DFT results

TiN (100), bare, reaction MoO2Cl2 → MoO2Cl2* (between the inhibitors) at a full inhibitor layer of butanoic acid (bound by nPrCOOH → C4H7O2* + ½ H2; 5.6 per nm²), less one molecule per cell,, 1.78 nm² of surface per supercell | rev-vdW-DF2//r2SCAN+rVV10 (remark: not checked against measurements; the adsorbed precursor is ionized, so this holds only at about one per cell; the top may be a constrained point on the way into the layer) | activation barrier (from the adsorbed state) 0.25 eV
bare Ru(0001) slab, reaction Ru(tmm)(CO)3 → Ru(tmm)(CO)2* + CO* (Ru(tmm)(CO)3 = tricarbonyl(trimethylenemethane)ruthenium) at a full inhibitor layer of butylsilane (bound by SiH3(nBu) → SiC4H10* + H2; 6.3 per nm²), less one molecule per cell,, 1.57 nm² supercell, gas pressure 10 Pa | transition-state theory on optB88-vdW//r2SCAN+rVV10 (remark: not checked against measurements; a higher saddle may lie on the way; a spectator ligand has slipped on or left its metal; from a constrained structure, not a true saddle; other bonds change too; the inhibitors move aside, over an unknown barrier; the product can fall back, so it assumes a further step that takes 1 s; the reference layer relaxed to a lower form; with estimated vibrations) | log10 of the net rate per site in s⁻¹, ignoring competing reactions (150 °C) -45.6 | log10 of the net rate per site in s⁻¹, ignoring competing reactions (250 °C) -39.6 | log10 of the net rate per site in s⁻¹, ignoring competing reactions (350 °C) -35.5
bare W(110) slab, dimethylbis(methylcyclopentadienyl)hafnium adsorbed on a full inhibitor layer of butanethiol (bound by BuSH → C4H9S* + ½ H2; 6.1 per nm²), 1.48 nm² of surface per supercell | rev-vdW-DF2//r2SCAN+rVV10 (remark: not checked against measurements) | molecular adsorption energy (negative if bound) -0.43 eV
bare Mo(110) slab, reaction AlCl3 → AlCl2* + Cl* at a full inhibitor layer of butanethiol (bound by BuSH → C4H9S* + ½ H2; 5.9 per nm²), 1.54 nm² supercell, gas pressure 10 Pa | transition-state theory on r2SCAN+rVV10 (remark: not checked against measurements; from a constrained structure, not a true saddle; other bonds change too; the inhibitors move aside, over an unknown barrier; the top may be a constrained point on the way into the layer; with estimated vibrations) | log10 of the net rate per site in s⁻¹, ignoring competing reactions (150 °C) -25.7 | log10 of the net rate per site in s⁻¹, ignoring competing reactions (250 °C) -20.7 | log10 of the net rate per site in s⁻¹, ignoring competing reactions (350 °C) -17.3
amorphous MoO3 with 4.1 OH per nm² (a model of molybdenum's native oxide), carrying the product of O-H* + Ru(acac)2(CO)2 → O-Ru(acac)(CO)2* + Hacac, H2 adsorbed, 1.46 nm² supercell, gas pressure 10 Pa | transition-state theory on rev-vdW-DF2//r2SCAN+rVV10 (remark: not checked against measurements; one patch of a glass that a learned potential made; the precursor's own reaction is doubtful) | log10 of the equilibrium fractional coverage by the intact molecule, ignoring reactions (250 °C) -7.8
a-Al₂O₃ with a surface OH coverage of 7.2 per nm², bis(acetylacetonato)dioxomolybdenum adsorbed on a full inhibitor layer of bis(dimethylamino)dimethylsilane (bound by SiMe2(NMe2)2 + H* → SiC4H12N* + C2H7N; 1.8 per nm²), less one molecule per cell,, 1.11 nm² of surface per supercell | optB88-vdW//r2SCAN+rVV10 (remark: not checked against measurements; crowded by its periodic images; one patch of a glass that a learned potential made; the slab has a lower form) | molecular adsorption energy (negative if bound) -2.18 eV
clean amorphous HfO₂, tricarbonyl(trimethylenemethane)ruthenium adsorbed on a full inhibitor layer of aniline (bound by aniline → C6H6N* + H*; 1.7 per nm²), 1.19 nm² of surface per supercell | r2SCAN+rVV10 (remark: not checked against measurements; one patch of a glass that a learned potential made) | molecular adsorption energy (negative if bound) -0.77 eV
Cl-terminated α-cristobalite SiO₂(101) (4.9 Cl/nm²), reaction Cl* + RuO4 → RuO4Cl* (bound by one of its O in the place of that Cl), 1.63 nm² of surface per supercell | r2SCAN+rVV10 (remark: this method missed its lab check on barriers) | activation barrier (from the adsorbed state) 1.33 eV | transition-state energy (relative to the separated reactants) 0.93 eV